First-principles data

near-interface Si_Al in an a-Al2O3/a-SiO2 stack, a-Al2O3 side, 4.9 Å from interface 2, site with 5 O nearest neighbors / HISS (remark: one site in one model; the glass itself may hold the carrier; includes a wider rearrangement of the stack; not converged with the cell's size; the same calculation in HSE06 missed its lab check) / trap energy ET − EV for the +1/-1 transition, with respect to the a-Al2O3 valence band: 5.58 eV